Simulation summary

At the hybrid DFT (HSE06) level, alpha-cristobalite germania [P41212, no. 92] shows a calculated band gap Eg of 5.45 eV. Experimentally, GeO2 (rutile, P42/mnm) has a band gap of 4.68 eV. According to DFT (r2SCAN), TiV3 [P4/nmm] has a maximum atomic magnetic moment μ_max of 1.72 Bohr magnetons, a magnetisation μ0M of 0.00 T, a modulus of the electron spin polarization P(EF) of 0.00 % and an E(lowest non-FM order) − E(FM) of -62 meV per magnetic atom. At the r2SCAN+rVV10 level, Y3BiTe2 [Immm] (remark: 100% if the elements aren't told apart) shows a relative area of the most exposed facet family in the Wulff construction of 67 %. At the DFT (r2SCAN) level, the (110) surface of Ti4WIr3 [Im-3m] (slab: large) shows a fluorine adsorption energy calculated with the r²SCAN functional of -2.463 eV. At the DFT (r2SCAN) level, K2MgSnO4 [I-4, no. 82] shows a formation energy from the elements of -2.03 eV atom⁻¹. At the DFT (r2SCAN) level, La2Pd4Ga3(041) [Cmce, no. 64] shows a specific surface energy of 1.06 J m⁻². According to DFT (r2SCAN), AuAl7W12O48 [P1, no. 1] (remark: the magnetic order is undecided) has a maximum atomic magnetic moment μ_max of 0.92 Bohr magnetons, a magnetisation μ0M of 0.02 T and an E(lowest non-FM order) − E(FM) of 0.0 meV per magnetic atom. At the DFT (r2SCAN) level, AcAg [Pm-3m, no. 221] shows a mean atomic volume of 30.9 A^3/atom. According to DFT (r2SCAN), NbNi31 [I4/mmm] has an elastic shear modulus of 102 GPa and an E of 264 GPa. According to DFT (r2SCAN), the silver interstitial (Ag_i) in CaCl2-type platinum dioxide (remark: may include the filling of a band) has a binding energy of a single interstitial Ag atom of -5.45 eV. At the DFT (r2SCAN) level, ThCo2Al5 [Immm, no. 71] shows a mean atomic volume of 16.3 A^3/atom. According to DFT (r2SCAN), the (021) surface of Al10Ge2O19 [Cmc21] (remark: may be polar) has a specific surface energy of 1.46 J m⁻².